Calculated properties

Crystal & System & Method & Remark & Result \\
\hline
amorphous SiO$_2$ with 4.1 Si-CH$_3$ per nm² & one impact of a neutral 25 eV Ar atom, impinging along the normal 0.1 Å from the centre of the widest gap in the top atoms, path 1.83 Å from O at depth 1.7 Å and 1.53 Å from O at depth 2.5 Å below the top, 0 K substrate & PBEsol molecular dynamics & not checked against measurements; one trajectory, not a mean; a learned potential made the glass & Ar projectile depth at deepest penetration (from the topmost host atom, positive downward) 2.96 Å; highest recoil energy among substrate atoms 5.56 eV \\
Si(100)-(2×1), with one OH and one H on each dimer, and every OH on the same side of the row & one impact of a neutral 25 eV Ar atom, incident along the normal, aimed at a point 0.1 Å from the highest Si atom, on a line that passes 0.97 Å from H 2.0 Å above the top and 0.73 Å from O 1.5 Å above the top, slab at 0 K & r2SCAN molecular dynamics & one trajectory, not a mean & Ar projectile depth at deepest penetration (from the topmost host atom, positive downward) -0.92 Å; projectile–H d$_{min}$ over the whole run 1.73 Å; projectile–O d$_{min}$ over the whole run 1.70 Å; projectile–Si d$_{min}$ over the whole run 2.16 Å \\
fluorinated monoclinic HfO$_2$(-111) at a coverage of 18.3 F nm⁻² & one impact of a neutral 25 eV Ar atom, incident at 55° from the normal, on a line that passes 1.85 Å from F 1.2 Å above the top and 0.91 Å from F 0.9 Å above the top, slab at 0 K & r2SCAN molecular dynamics & one trajectory, not a mean & Ar projectile depth at deepest penetration (from the topmost host atom, positive downward) -2.21 Å; projectile–F d$_{min}$ over the whole run 1.73 Å; projectile–Hf d$_{min}$ over the whole run 2.44 Å; projectile–O d$_{min}$ over the whole run 2.81 Å \\
adsorbate-free Mo(110) & one impact of a neutral 75 eV Ar atom, normal incidence, aimed 0.1 Å from the topmost Mo atom, impact parameters 0.10 Å to top-layer Mo and 1.47 Å to Mo lying 2.1 Å below the top, slab temperature 0 K & r2SCAN molecular dynamics & one trajectory, not a mean & Ar projectile depth at deepest penetration (from the topmost host atom, positive downward) -1.09 Å; projectile–Mo d$_{min}$ over the whole run 1.23 Å; highest single-atom molybdenum recoil energy in the target 54.37 eV \\
β-Si$_3$N$_4$(0001) carrying 6.0 NH$_2$ and 6.0 NH per nm² and 5.3 nm⁻² of added HCl & one impact of a neutral 50 eV Ar atom, at normal incidence onto a 0 K slab, aimed 0.1 Å from the highest Si, flight line 1.22 Å from H (height 4.1 Å above the top) and 0.33 Å from H (height 3.1 Å above the top) & r2SCAN molecular dynamics & one trajectory, not a mean & Ar projectile depth at deepest penetration (from the topmost host atom, positive downward) 0.66 Å; projectile–Cl d$_{min}$ over the whole run 2.07 Å; projectile–H d$_{min}$ over the whole run 1.52 Å; projectile–N d$_{min}$ over the whole run 1.68 Å; projectile–Si d$_{min}$ over the whole run 1.98 Å \\